DFT results

At the HSE06 ΔSCF on r²SCAN+rVV10 geometries level, a Cl atom (bonded to C of the surface) of reacted Cl2 (split into CH3Cl (with CH3 from the slab, with no bond to the surface) and Cl (on Si)) on α-cristobalite SiO2(101) slab with 4.9 Si-bound CH3 per nm² of surface (coverage 0.61 per nm²) (remark: not checked against measurements; other products may be lower) shows a core-level Cl 2p3/2 binding-energy shift (relative to Cl bonded to Cl in gaseous Cl2) of -2.80 eV. At the HSE06 on r²SCAN geometries level, an O atom (bonded to 1 In, 1 Ga and 1 Zn; 3.70 Å from the defect) at interstitial H (charge -1; as a hydroxyl; nearest metals Ga at 2.3 Å, Ga at 2.4 Å, Zn at 2.4 Å, In at 2.6 Å and Zn at 2.7 Å) in non-crystalline InGaZnO4 (remark: such values missed their lab check; a learned potential made the glass; it may ionize in a larger cell; metals trap two of the electrons, and in HSE06 such forms are almost never as stable as charge +1; includes a lasting rearrangement of the glass) shows a quadrupole coupling C_Q of ¹⁷O of 4.47 MHz.